a calculation of effective masses (r2SCAN on HSE06's structure, without spin-orbit coupling) run on Na₂CaTa₂O₇ (sodium calcium tantalum oxide) (I4/mmm) finished: mean hole mass = 3.57 mₑ, density-of-states mass of the electrons = 1.18 mₑ, electron mass in the lightest direction = 0.31 mₑ, electrons' distance to the next band at their edge = 0.13 eV, density-of-states mass of the holes = 5.63 mₑ, hole mass in the lightest direction = 2.65 mₑ